Calculated properties

Compound & Case & Functional & Remark & Standard ΔG at 25 °C [kJ/mol] \\
\hline
aqueous conversion of [Y(C2H4O7P2)(H2O)4]⁻ (capped trigonal prismatic, singlet, ligand bound by 3 phosphoryl O, protonated at alcohol O) to [Y(C2H5O7P2)(OH)(H2O)6]⁻ (capped square antiprismatic, singlet, ligand bound by 2 phosphoryl O, protonated at alcohol O and phosphoryl O) & balanced by liquid water; ligand, in any protonation state: 1-hydroxyethane-1,1-diphosphonate & ωB97M-V/SMD//B3LYP-D4 with 12 explicit outer waters and a learned potential's vibrations & not checked against measurements; unsure by about 10 kJ/mol & 28.0 \\
aqueous conversion of [Mo(C4H3O6)(OH)(H2O)2] (octahedral, triplet, ligand bound by 1 alcohol O and 2 carboxyl O, protonated at alcohol O) to [MoO(C4H4O6)(H2O)3] (octahedral, singlet, ligand bound by 1 alcohol O and 1 carboxyl O, protonated at alcohol O and carboxyl O) & balanced by liquid water; ligand, in any protonation state: L-tartrate & ωB97M-V/SMD//B3LYP-D4 with 12 explicit outer waters and a learned potential's vibrations & not checked against measurements; unsure by about 10 kJ/mol & 7.0 \\
aqueous conversion of [Mn(HNO3)(OH)(H2O)4]²⁺ (octahedral, quintet, ligand bound by 1 O, protonated at O) to [Mn(NO3)(H2O)5]²⁺ (octahedral, quintet, ligand bound by 1 O) & balanced by liquid water; ligand, in any protonation state: nitrate & PBE0-D3(BJ)/SMD//B3LYP-D4 with no outer waters & not checked against measurements & -7.7 \\
the aqueous conversion of [Co(C6H8N3O2)(H2O)3]⁺ (octahedral, quartet, ligand bound by 1 amine N, 1 carboxyl O and 1 ring N, protonated at ring N) to [Co(C6H8N3O2)(H2O)4]⁺ (octahedral, quartet, ligand bound by 1 amine N and 1 ring N, protonated at ring N) & balanced by liquid water; ligand, in any protonation state: L-histidinate & LC-ωPBE-D3(BJ)/SMD//B3LYP-D4 with no outer waters & not checked against measurements & 24.7 \\
aqueous conversion of [Ru(CH2N5)(CH3N5)(OH)2(H2O)2] (octahedral, doublet, ligand bound by 2 ring N, protonated at ring N) to [Ru(CH2N5)2(OH)(H2O)3] (octahedral, doublet, ligand bound by 2 ring N) & balanced by liquid water; ligand, in any protonation state: 5-aminotetrazolate & ωB97M-V/SMD//B3LYP-D4 with 12 explicit outer waters and a learned potential's vibrations & not checked against measurements; unsure by about 10 kJ/mol & 17.0 \\
aqueous conversion of [La(C4H3O6)(H2O)6] (tricapped trigonal prismatic, singlet, ligand bound by 1 alcohol O, 1 alcohol OH and 1 carboxyl O, protonated at coordinated alcohol O) to [La(C4H3O6)(H2O)4] (capped trigonal prismatic, singlet, ligand bound by 1 alcohol O, 1 alcohol OH and 1 carboxyl O, protonated at coordinated alcohol O) & balanced by liquid water; ligand, in any protonation state: L-tartrate & ωB97M-V/SMD//B3LYP-D4 with no outer waters & not checked against measurements & 2.7 \\
aqueous conversion of [Ga(C2H3O2)3(H2O)3] (octahedral, singlet, ligand bound by 3 carboxyl O) to [Ga(C2H3O2)3(H2O)] (octahedral, singlet, ligand bound by 5 carboxyl O) & balanced by liquid water; ligand, in any protonation state: acetate & LC-ωPBE-D3(BJ)/SMD//B3LYP-D4 with no outer waters & not checked against measurements & -4.6 \\
aqueous conversion of [Cr(C2H4NO2)2(H2O)2]⁺ (octahedral, quartet, ligand bound by 2 amine N and 2 carboxyl O) to [Cr(C2H4NO2)(C2H5NO2)(OH)(H2O)2]⁺ (octahedral, quartet, ligand bound by 1 amine N and 2 carboxyl O, protonated at amine N) & balanced by liquid water; ligand, in any protonation state: glycinate & LC-ωPBE-D3(BJ)/SMD//B3LYP-D4 with no outer waters & not checked against measurements & 33.4 \\
the aqueous conversion of [TaO(C9H6NO)(OH)3]⁻ (distorted octahedral, singlet, ligand bound by 1 phenolic O and 1 ring N) to [Ta(C9H6NO)(OH)5]⁻ (octahedral, singlet, ligand bound by 1 phenolic O) & balanced by liquid water; ligand, in any protonation state: 8-hydroxyquinolinate & LC-ωPBE-D3(BJ)/SMD//B3LYP-D4 with no outer waters & not checked against measurements & 36.5 \\
aqueous conversion of [Ce(H3SiO4)2(H2O)6]²⁺ (dodecahedral, singlet, ligand bound by 2 O, protonated at O ×6) to [Ce(H3SiO4)2(H2O)5]²⁺ (capped octahedral, singlet, ligand bound by 2 O, protonated at O ×6) & balanced by liquid water; ligand, in any protonation state: silicate & r²SCAN-D4/SMD//B3LYP-D4 with no outer waters & not checked against measurements & 22.5 \\
aqueous conversion of [Hf(HPO4)(H2PO4)(OH)3(H2O)]²⁻ (distorted octahedral, singlet, ligand bound by 2 phosphoryl O, protonated at phosphoryl O ×3) to [Hf(H2PO4)2(OH)4]²⁻ (octahedral, singlet, ligand bound by 2 phosphoryl O, protonated at phosphoryl O ×4) & balanced by liquid water; ligand, in any protonation state: phosphate & LC-ωPBE-D3(BJ)/SMD//B3LYP-D4 with no outer waters & not checked against measurements & 8.5 \\
the aqueous conversion of [Ta(C6H12NO3)(OH)2] (distorted octahedral, singlet, ligand bound by 3 alcohol O and 1 amine N) to [Ta(C6H13NO3)(OH)3] (pentagonal bipyramidal, singlet, ligand bound by 2 alcohol O, 1 alcohol OH and 1 amine N, protonated at coordinated alcohol O) & balanced by liquid water; ligand, in any protonation state: triethanolamine & LC-ωPBE-D3(BJ)/SMD//B3LYP-D4 with no outer waters & not checked against measurements & 31.3 \\